PET-OMat-S (machine-learned potential) gives an Os dopant on a Fe site (OsFe) in intermetallic ScMnFe4 (space group F-43m, #216) (1 of 16 replaced) a ΔE_sub of 0.00 eV.
DFT-PBEsol gives Bi substituting for Mo in BaMoO3 (space group P63/mmc) (1 in 8) a ΔE_sub of 3.07 eV.
DFT-PBEsol gives a Sn dopant on a Si site (SnSi) (4-fold site) in CoPdGe2Si2 (space group R3m, #160) (1 of 8 replaced) a ΔE_sub of 0.51 eV.
r2SCAN+D3(BJ) gives substitutional Y (YSn) in diamond cubic tin (1 of 32 replaced) (remark: doubtful) a ΔE_sub of 0.80 eV.
MACE-MPA-0+D3(BJ) (machine-learned potential) gives Li substituting for Al in chalcopyrite AgAlS2 (space group I-42d) (1 in 10) a ΔE_sub of 1.74 eV.
r2SCAN+D3(BJ) predicts that a Sb dopant on a Si site (SbSi) in Cu2CdSiS4 (space group Pmn2_1, #31) (1 of 4 replaced) has a ΔE_sub of 2.76 eV.
DFT-r2SCAN predicts that a La dopant on a Ba site (LaBa) in Ba2Ti5O9 (barium titanium oxide) (space group P4/mmm, #123) (1 of 4 replaced) has a ΔE_sub of -0.95 eV.
PET-OMat-S (machine-learned potential) gives substitutional Pt (PtIr) in Ir (iridium) (1 of 27 replaced) a ΔE_sub of 0.18 eV.
r2SCAN+rVV10 predicts that an As dopant on a P site (AsP) in CoPSe (cobalt phosphoselenide) (space group Pca2_1, #29) (1 of 8 replaced) has a ΔE_sub of 0.36 eV.
rVV10 predicts that Sn substituting for Mo in 2H-MoSe2 (space group P63/mmc) (1 in 8) (remark: doubtful) has a ΔE_sub of 4.11 eV.
N12 gives a Li dopant on a Zn site (LiZn) in intermetallic YRh2Zn3 (space group P6/mmm, #191) (1 of 18 replaced) a ΔE_sub of 0.72 eV.
DFT-HSE06 gives a Ga dopant on a Sn site (GaSn) in NiAuSnSb (nickel gold tin antimonide) (space group P3m1, #156) (1 of 9 replaced) a ΔE_sub of -0.10 eV.
DFT-PBEsol predicts that a Zr dopant on a Nb site (ZrNb) in intermetallic Nb2Ga3Al3 (space group P-4m2, #115) (1 of 8 replaced) (remark: doubtful) has a ΔE_sub of -0.42 eV.
PET-OMAD-S (machine-learned potential) predicts that a Li dopant on a Ta site (LiTa) in TaS2 (tantalum disulfide) (space group R-3m, #166) (1 of 8 replaced) (remark: doubtful: it includes the strain energy of another functional's geometry) has a ΔE_sub of 1.81 eV.
DFT-r2SCAN gives Ga substituting for Te in Cs2TeO3 (space group P3) (1 in 6) a ΔE_sub of 1.76 eV.
DFT-HSE06 predicts that Zr substituting for Sc (8-fold site) in Sc3Zn2Ga (space group P-3m1) (1 in 18) has a ΔE_sub of 0.28 eV.
DFT-HSE06 gives Bi substituting for Sn (site 1 of 2) in Pd12CuSn3 (space group P4/mmm) (1 in 6) a ΔE_sub of 0.86 eV.
DFT-PBEsol predicts that a C dopant on an O site (C_O) (site 1 of 2) in Ta2VO6 (tantalum vanadium oxide) (space group P4_2/mnm, #136) (1 of 24 replaced) (remark: not the ground state) has a ΔE_sub of 5.44 eV.
DFT-HSE06 gives a Zn dopant on an Al site (ZnAl) in intermetallic Sc4Cu2GaAl (space group R-3m, #166) (1 of 4 replaced) a ΔE_sub of 0.32 eV.
r2SCAN+SOC gives Ag substituting for Ir (next to 1 Au and 6 La) in La6Ir2CoAu (space group R3) (1 in 6) (remark: doubtful: it includes the strain energy of another functional's geometry) a ΔE_sub of 1.38 eV.
SCAN+rVV10 gives a Pt dopant on an Ag site (PtAg) in intermetallic Ag2Cu3Al8 (space group Cmmm, #65) (1 of 4 replaced) (remark: doubtful: it includes the strain energy of another functional's geometry) a ΔE_sub of -3.31 eV.
DFT-r2SCAN predicts that a Mn dopant on a Cu site (MnCu) in intermetallic Ru2NiCu (space group P4/mmm, #123) (1 of 9 replaced) (remark: doubtful: the cells may be in different spin or electronic states, so their differences needn't come from the stated change) has a ΔE_sub of -1.03 eV.
DFT-PBEsol predicts that Mo substituting for V in TiV2Co9 (space group P4/mmm) (1 in 8) has a ΔE_sub of 0.54 eV.
PET-OMAD-S+D3(BJ) (machine-learned potential) predicts that a Zr dopant on a Hf site (ZrHf) in HfTiNiSi2 (hafnium titanium nickel silicide) (space group I-4m2, #119) (1 of 5 replaced) has a ΔE_sub of -0.34 eV.